Calculated properties

We ran r2SCAN on rhombohedral zirconium monotelluride [R-3m, no. 166] (remark: the magnetic order is undecided) and found that its maximum local magnetic moment is 0.17 Bohr magnetons, its magnetisation μ_0M is 0.04 T and its abs((N_↑ − N_↓)/(N_↑ + N_↓)) at E_F is 60 %.